CH on O-precovered Ir(111) (9.7 O/nm²) (surface cell area 1.03 nm²) was studied in optB88-vdW//rev-vdW-DF2 (remark: the same calculation in rev-vdW-DF2 missed its lab check on clean surfaces; the layer rearranges into a higher form than its reference, and a lower one may exist; the search may have missed a lower arrangement of the layer), where its formation energy referenced to gas-phase CH4 and H2 equals 1.61 eV and its change in adsorption energy relative to the clean surface (positive = weaker binding) equals 1.12 eV.
Within r2SCAN+rVV10//rev-vdW-DF2, SiHOC(CF3)(CHC(CF3)(O)) adsorbed on Rh(100) (remark: the same calculation in rev-vdW-DF2 missed its lab check; some starts fell apart, so it may be short-lived) is found to have a formation energy w.r.t. H2O(g), CH4(g), SiH4(g), HF(g) and H2(g) of 5.77 eV.
SiH2CH3 adsorbed on Si-terminated MnP-type RhSi(011) (axes b < a < c) precovered with 8.8 CH3 per nm² (surface cell area 1.58 nm²) was studied in rev-vdW-DF2 (remark: this method missed its lab check on clean surfaces; the layer rearranges into a lower form than its reference; the search may have missed a lower arrangement of the layer), where its reaction energy to form it from the gases CH4, SiH4 and H2 equals -0.11 eV and its change in adsorption energy relative to the clean surface (positive = weaker binding) equals 0.92 eV.
Within HISS, interstitial O near the interfaces of SiO2 on 4H-SiC(0001) and (000-1) (7.2 Å into the 4H-SiC from interface 1, the Si face, (0001), of 4H-SiC against SiO2, bonded to 1 C + 2 Si at charge +2, bonded to 4 Si at charge -2, Fermi level at the VBM of 4H-SiC, against O2 molecules) (remark: one site in one model; not checked against measurements) is found to have a formation energy of the +2 charge state of 0.40 eV, a formation energy of the 0 charge state of 0.94 eV, a formation energy of the -1 charge state of 5.60 eV and a formation energy of the -2 charge state of 6.73 eV.
CH2N* on Al-terminated NiAl(100) was studied in RPBE//rev-vdW-DF2 (remark: the same calculation in rev-vdW-DF2 missed its lab check), where its reaction energy to form it from the gases CH4, NH3 and H2 equals 1.17 eV.
CH2CH2OH adsorbed on Mo(110) with a precoverage of 4.5 N(CH3)2 nm⁻² (surface cell area 1.12 nm²) was studied in r2SCAN+rVV10//rev-vdW-DF2 (remark: the same calculation in rev-vdW-DF2 missed its lab check on clean surfaces; the layer rearranges into a higher form than its reference, and a lower one may exist), where its reaction energy to form it from the gases CH4, H2O and H2 equals 1.98 eV and its change in adsorption energy relative to the clean surface (positive = weaker binding) equals 1.07 eV.
Cp adsorbed on Si-terminated NiSi2(111) precovered with 5.2 CH3 per nm² (surface cell area 1.15 nm²) was studied in rev-vdW-DF2 (remark: this method missed its lab check on clean surfaces), where its formation energy referenced to gas-phase CH4 and H2 equals 5.79 eV and its change in adsorption energy relative to the clean surface (positive = weaker binding) equals 0.61 eV.
SiH3SiH2SiH2 on Si-terminated NbSi2(10-12) with 6.5 Br atoms per nm² preadsorbed (surface cell area 1.53 nm²) was studied in RPBE//rev-vdW-DF2 (remark: the same calculation in rev-vdW-DF2 missed its lab check on clean surfaces; the surface itself rearranges; an adsorbed state may be short-lived), where its formation energy referenced to gas-phase SiH4 and H2 equals 1.09 eV and its change in adsorption energy relative to the clean surface (positive = weaker binding) equals 1.52 eV.
Within r2SCAN+rVV10//rev-vdW-DF2, CH3NC(CH2)N adsorbed on the Al/Cu-terminated (101) surface of θ-CuAl2 (remark: the same calculation in rev-vdW-DF2 missed its lab check) is found to have a reaction energy to form it from the gases CH4, NH3 and H2 of 3.10 eV.
Mo(PF3) adsorbed on the (110) facet of tetragonal-phase MoSi2 terminated by molybdenum and silicon was studied in rev-vdW-DF2 (remark: this method missed its lab check; a ligand is bound by another atom than usual), where its E_f (vs. Mo(s), HF(g), PH3(g), H2(g)) equals -1.32 eV.
Within hybrid DFT (HSE06), vacant O site near the boundary between non-crystalline HfO2 and non-crystalline In2O3 (mixed Hf/In coordination (1 Hf, 2 In), 0.6 Å inside a-In2O3 from interface 1, EF at the top of the a-In2O3 valence band, μ set by molecular O2) (remark: one site in one model; a lower state of another sort isn't counted; a lower structure may be missing; not checked against measurements) is found to have a formation energy of the +2 charge state of -1.81 eV.
Al(CH3CH(CH2)CH3)Cp adsorbed on Al/Cu-terminated η2-CuAl(001) (axes b < c < a) was studied in rev-vdW-DF2 (remark: this method missed its lab check), where its reaction energy of formation from solid aluminum, gaseous CH4 and gaseous H2 equals 7.30 eV.